| crystal | space group | functional | net magnetic moment [μB/atom] |
|---|---|---|---|
| Ba$_{2}$LuBiO$_{6}$ | R$\bar{3}$ | r2SCAN+rVV10 | 0.0 |